First-principles data

| crystal | space group | system | theory | remark | result |
|---|---|---|---|---|---|
| a-In-Ga-O (cation ratio In:Ga = 2:1) | - | In atom (bonded to 7 O; to 6 O without the defect; 2.56 Å from the defect) at interstitial H (charge +1; as a hydroxyl; nearest metals In at 2.5 Å, In at 2.6 Å, Ga at 2.6 Å, In at 3.0 Å and In at 3.3 Å) | LAK on r²SCAN geometries | such values missed their lab check, which had only other elements; a learned potential made the glass; the sign means little, as η is near 1 | indium-115 quadrupolar coupling C_Q 243 MHz |
| a-Ga-Zn-O (cation ratio Ga:Zn = 5:1) | - | Ga atom (neighbours O at 1.81, 1.84 and 1.86 Å; nearest metal Ga at 2.84 Å; 1.74 Å from the defect) with the most spin in its sphere at an O vacancy with one H 2.3 Å away (charge 0; as H on metal; the missing O was bonded to 3 Ga; the metals nearest to the vacant site are Ga at 1.6 Å, Ga at 1.7 Å, Ga at 1.9 Å, Zn at 3.2 Å and Ga at 3.3 Å) | LAK on r²SCAN geometries | a learned potential made the glass; this form is never the stable one in HSE06 | s-orbital spin population in the atom's PAW sphere 0.087 electrons; p-orbital spin population in the atom's PAW sphere 0.096 electrons; spin-up minus spin-down d occupation in the atom's PAW sphere 0.009 electrons |
| interstitial O near the interface of ZrO2/SiO2 on Si(001) | - | 0.9 Å into the amorphous SiO2 from interface 1, the upper (001) face of Si against SiO2, bonded to 2 Si at charge +1, bonded to 2 Si at charge -2 | HISS | one site in one model; one charge is only metastable; its rebonding leaves an atom further out short of a bond; the defect moves or rebonds away from this site; not converged with the cell's size; its depth differs with its charge; the same calculation in HSE06 missed its lab check | (+1/-2) charge transition level above the Si VBM -0.05 eV; (-1/-2) charge transition level above the Si VBM -1.30 eV |
| diamond cubic Si | Fd-3m | Au_Si-S_Si pair, charge +1, spin 1, about C3v symmetry, nucleus: Si with 4 Si at 2.35 to 2.36 Å, 5.9 Å from the atom with the most spin, mean of 3 alike | HSE06 | the ground state is unsure; the isotropic part lacks core polarization | isotropic HFCC of ²⁹Si -5.78 MHz; anisotropic ²⁹Si hyperfine constant b (A∥ = a + 2b) -1.38 MHz |